DFT results

Task: estimate the r²SCAN result for tetragonal CsSn4O8 (I4/m, tetragonal) (remark: the crystal is unstable).
Answer: ΔE for O2 release 3.66 eV per molecule

Task: estimate the HSE06 result for Cu2BeSnS4 (I-42m).
Answer: magnetization M 0.00 μB per atom

Task: estimate the r²SCAN result for tetragonal La3Ni4P4O2(0 0 1) (I4/mmm, tetragonal) (non-spin-polarized) (remark: perhaps lowered by a distortion).
Answer: surface energy 1.34 J/m^2

Q: What does r²SCAN give for Li2Ge2O5 (Ccc2)?
A: The shear modulus G is 38 GPa and the Young modulus is 97 GPa.

Q: What does HSE06 give for orthorhombic Bi2TiO5 (Cmc2_1, orthorhombic)?
A: The theoretical minimum direct band gap is 4.12 eV.

Q: What does the study of doping limits (r2SCAN+rVV10, against HSE06's band edges) give for kesterite Cu2BeSnSe4?
A: The n-type pinning energy below the CBM is 0.45 eV, the p-type doping limit relative to the valence band maximum is 0.00 eV and the larger of the n-type and p-type doping limits is 0.45 eV.

Q: What does r²SCAN give for Li5Ni2CuN3 (Amm2)?
A: The bulk modulus K is 79 GPa.

Q: What does r²SCAN give for tetragonal ScNiGa5 (P4/mmm, tetragonal)?
A: The crystallographic density Dx is 6.73 g/cc, the E_hull (compound itself excluded from the hull) is -5 meV/atom, the E_coh per atom is 3.73 eV per atom and the density of states at the Fermi energy is 0.34 per eV per atom.

Task: estimate the r²SCAN result for triclinic Bi2Cu5B4O14 (P-1, triclinic).
Answer: max. atomic moment 0.69 Bohr magnetons, μ_0M_s 0.04 T and E(lowest non-FM order) − E(FM) -7 meV per magnetic atom

Q: What does r²SCAN give for BaPt3Ag2 (P6/mmm)?
A: The magnetization M is 0.00 μB per atom.

Q: What does HSE06 give for triclinic MnRh7Se36Cl24 (P1, triclinic)?
A: The theoretical minimum direct band gap is 1.14 eV.

Q: What does r²SCAN give for Li2MgSnS4 (Pmn21)?
A: The heat of formation is -1.22 eV per atom.

Q: What does r²SCAN give for CaCo2Ga3 (Cmcm)?
A: The volume is 16.4 Å^3/atom.

Q: What does HSE06 give for rhombohedral Zn2Ga2O5 (R3m, rhombohedral)?
A: The theoretical minimum direct band gap is 2.98 eV.

Q: What does r²SCAN give for monoclinic In2HfS3 (P2_1/m, monoclinic)?
A: The crystallographic density Dx is 5.50 g/cc, the E_hull (compound itself excluded from the hull) is 28 meV/atom and the E_coh per atom is 4.45 eV per atom.

Q: What does r²SCAN give for tetragonal Sr5Ag2O8 (I4/mmm, tetragonal)?
A: The magnetization M is 0.00 μB per atom.

Task: estimate the r²SCAN result for orthorhombic YRhO3 (Pnma, orthorhombic).
Answer: heat of formation -2.44 eV per atom

Q: What does r²SCAN give for the (111) surface of ScMnPt2 (Pmmm)?
A: The surface energy is 1.59 J/m^2.

Q: What does r²SCAN give for orthorhombic Zr3AgN(0 1 1) (Cmcm, orthorhombic)?
A: The work function φ is 3.58 eV.

Task: estimate the r²SCAN result for orthorhombic Sc7Pd2Te2 (Imm2, orthorhombic) (remark: the magnetic order is undecided).
Answer: max. atomic moment 0.09 Bohr magnetons, μ_0M_s 0.03 T, unsigned degree of spin polarisation at EF 3 % and E(lowest non-FM order) − E(FM) 1 meV per magnetic atom

Task: estimate the r²SCAN result for rhombohedral Ca2Zn17 (R-3m, rhombohedral).
Answer: theoretical Eg 0.00 eV

Q: What does r²SCAN give for cubic CuIn5Se4S4(3 1 0) (F-43m, cubic) (remark: perhaps lowered by a distortion)?
A: The surface energy is 0.29 J/m^2.

Task: estimate the r²SCAN result for LiNiSb (F-43m).
Answer: mean E_vac for a set of vacancies 1.19 eV

Task: estimate the r2SCAN+rVV10 result for Cs3Te2S (P31m).
Answer: volume 47.3 Å^3/atom